First-principles data

A 2D form of BiSb$_3$Se$_4$Te$_2$ (Pm, no. 6) (2-layer) was studied in HSE06@PBE, where its theoretical band gap E$_g$ equals 1.02 eV.